First-principles data

Formula	Space group	Theory	Wavenumber of the lowest-lying optical phonon at the Brillouin zone centre (negative if imaginary) [cm^-1]
scandium platinum arsenide (ScPtAs)	#216	PBEsol	161.2